According to HSE06+D3(BJ), monoclinic HfZrS<sub>2</sub>Te<sub>2</sub> [Cm, No. 8] (remark: doubtful: the gap is so narrow that the bands may be crossed or inverted) has a computed smallest direct gap of 0.551 eV.
At the r²SCAN level, trigonal Nb<sub>4</sub>V<sub>2</sub>Mo<sub>3</sub> [P-3m1, No. 164] shows an atomic volume of 16 Å³ per atom.
According to PBEsol+SOC, cubic NaAg<sub>3</sub>TiS<sub>4</sub> [P-43m, No. 215] has a computed VBM–CBM gap of 1.3 eV.
According to B1WC, orthorhombic SeO<sub>2</sub> [Pmc2<sub>1</sub>, No. 26] has a computed smallest direct gap of 5.375 eV.
According to GGA-PBEsol, cubic Mo<sub>3</sub>Sb [Pm-3n, No. 223] has a B<sub>0</sub> of 240 GPa.
According to HLE17, Ge2N2O [Imm2] (+0.8% biaxial strain in the (001) plane) has a computed smallest direct gap of 3.286 eV.
According to PET-OMAD-S (machine-learned potential), MgZnCd5Te7 [Cm] (at 2 GPa) has an atomic volume of 32 Å³ per atom.
At the r²SCAN level, rhombohedral ordered Cd<sub>0.6</sub>Hg<sub>0.4</sub>Te [R3m, No. 160] (remark: without LO-TO splitting) shows a highest Γ-point phonon frequency of 154 cm^-1.